DFT results

According to r2SCAN, a (100)-oriented Au2TlBi4 surface (space group No. 136) has an adsorption energy of OH calculated with the r²SCAN functional of 0.33 eV, an adsorption energy of OOH calculated with the r²SCAN functional of 3.70 eV and an OH adsorption energy minus OOH adsorption energy with the r2SCAN meta-GGA functional of -3.371 eV. At the r2SCAN level, a (201)-oriented Zr4N5 surface (space group No. 12) (slab: large) shows an adsorption energy of OH calculated with the r²SCAN functional of -1.68 eV. At the r2SCAN level, a (01-18)-oriented Sc4SbS3 surface (space group No. 166) (slab: large) shows an adsorption energy of OH calculated with the r²SCAN functional of -1.63 eV, an adsorption energy of OOH calculated with the r²SCAN functional of 1.89 eV and an OH adsorption energy minus OOH adsorption energy with the r2SCAN meta-GGA functional of -3.52 eV. At the r2SCAN level, the (010) surface of Tb2Ni2In (space group Cmmm) shows an adsorption energy of OH calculated with the r²SCAN functional of -1.96 eV, a Cl adsorption energy (r2SCAN) of -2.77 eV and an E_ads(Cl) − E_ads(OH) (r²SCAN) of -0.808 eV.